Simulation summary

Q: What does HSE06+BSE give for Ba3MgTa2O9 (P-3m1) (at 3 GPa)?
A: The real part of the complex refractive index at 589 nm with excitonic effects is 2.192.

Task: estimate the rMS-RPBEl result for tetragonal In₅Pt₂Zr (I4/mmm) (remark: doubtful: it includes the strain energy of another functional's geometry).
Answer: E_f -0.4 eV/atom

Task: estimate the DFT-PBEsol result for trigonal Hf₂O (P3̄m1).
Answer: average volume per atom 15 Å³ per atom

Task: estimate the SOGGA11 result for rhombohedral PtFe₅Cr (R3m) (on the lattice of CrFe5Ni).
Answer: calculated bandgap energy 0.0 eV

Task: estimate the rev-vdW-DF2 result for trigonal Sn₃VSe₈ (P3̄m1).
Answer: total magnetic moment per atom 0.1 μB/atom

Q: What does MACE-MPA-0 (machine-learned potential) give for Pb2HfNbSe6 (P4/mmm)?
A: The E_f is -0.6 eV/atom.

Task: estimate the SevenNet-0 (machine-learned potential) result for tetragonal Ti₂LaCsO₆ (P4/mmm).
Answer: average volume per atom 13 Å³ per atom

Q: What does optB88-vdW give for orthorhombic ordered AlP₀.₂As₀.₈ (Imm2) (remark: without LO-TO splitting)?
A: The highest optical phonon frequency at Γ is 415 cm-1.

Q: What does B1WC give for Si2C3 (C2/m) (-1% uniaxial strain along [100])?
A: The calculated bandgap energy is 1.9 eV.

Q: What does SevenNet-l3i5 (machine-learned potential) give for trigonal Ga₂Co₄Fe₃ (P3̄m1) (remark: without LO-TO splitting)?
A: The highest optical phonon frequency at Γ is 235 cm-1.

Q: What does DFT (r2SCAN) give for NaAu3MnTe4 (P-43m) (on the lattice of NaAu3TiTe4)?
A: The mean nearest-neighbor separation is 2.729 angstrom and the mean Mn-site bond distance (CN = 4) is 2.666 angstrom.

Task: estimate the DFT-PBEsol result for MgZnAl4Se8 (R3m).
Answer: average volume per atom 22 Å³ per atom

Task: estimate the r2SCAN-L result for PdAuIn (I4mm) (-0.75% uniaxial strain along [001]).
Answer: average volume per atom 18 Å³ per atom

Q: What does HSE06+D3 give for orthorhombic C₄H₆I₂N₂Zn (Cmcm) (at 2 GPa)?
A: The calculated smallest direct gap is 4.907 eV.

Task: estimate the MACE-MPA-0 (machine-learned potential) result for trigonal Sn₂AlCo₂ (P3̄m1).
Answer: bulk modulus K 131 GPa

Q: What does BEEF-vdW give for orthorhombic Fe₂MnSi₃ (Cmmm)?
A: The near-Fermi-level density of states (DOS, window half-width ≈ 0.2 eV) is 0.583 states/eV per atom, the spin polarization near the Fermi level is -54.01 % and the largest local spin magnetic moment μ_spin is 1.717 μ_B.

Q: What does DFT-PBEsol give for NpFe2Si2 (I4/mmm)?
A: The lowest q = 0 optical phonon frequency ν_opt (minus sign if imaginary) is 100.0 cm-1.

Task: estimate the MACE-MPA-0 (machine-learned potential) result for monoclinic LuLaH₂O₂S₂ (Pm).
Answer: E_f -2.1 eV/atom

Task: estimate the PET-OMAD-S (machine-learned potential) result for orthorhombic AlInAsSb (Pmc2₁).
Answer: E_f -0.2 eV/atom

Task: estimate the revTPSS result for monoclinic ScAlGe₂O₇ (C2).
Answer: orientationally averaged effective hole mass (harmonic average) 3.378 m_e

Task: estimate the GAM result for rhombohedral AcOH (R3̄m).
Answer: average volume per atom 18 Å³ per atom

Q: What does DFT (r2SCAN) give for hexagonal SnPdSc (P6̄2m) (+2% uniaxial strain along [0001])?
A: The calculated bandgap energy is 0.0 eV.

Q: What does r2SCAN-L give for Ge3SnSeTe3 (R3m)?
A: The effective mass of electrons is 0.24 m_e.

Task: estimate the rigid-ion Morse (force field) result for orthorhombic Ti₂ZrBa₃O₉ (Amm2) (at 3 GPa).
Answer: average volume per atom 13 Å³ per atom

Q: What does hybrid DFT (HSE06) give for rhombohedral CoRuO₃ (R3̄)?
A: The largest local spin magnetic moment μ_spin is 0.867 μ_B.

Task: estimate the DFT (r2SCAN) result for monoclinic FeTeSe (P2/m).
Answer: average volume per atom 19 Å³ per atom

Q: What does PET-OMAD-S (machine-learned potential) give for trigonal Al₄In₂P₃Sb₃ (P3m1)?
A: The E_f is -0.2 eV/atom.

Q: What does DFT-PBEsol give for monoclinic RuPbO₃ (P2₁/m)?
A: The E_f is -1.0 eV/atom.

Task: estimate the DFT-PBEsol result for Rb2MnBr4 (Fmmm) (remark: doubtful).
Answer: effective mass of electrons 4.70 m_e

Q: What does hybrid DFT (HSE06) give for orthorhombic Hg₄Sr₂Ba (Immm) (-4.5% biaxial strain in the (001) plane, other dimensions held)?
A: The calculated bandgap energy is 0.0 eV.

Q: What does DFT (r2SCAN) give for monoclinic ZrBi₃AuNa₂S₈ (C2/m)?
A: The average volume per atom is 24 Å³ per atom.

Q: What does DFT (r2SCAN) give for Mn2Cu9Sb (P4/mmm) (at 4.5 GPa)?
A: The calculated bandgap energy is 0.0 eV.